Formula	Symmetry	System	Theory	Remark	Defect formation energy [eV]
Ag3Cu2	R-3m, #166	neutral copper vacancy, Ag-rich limit, 35-atom supercell	DFT (LDA)	doubtful: it includes the strain energy of another functional's geometry	1.8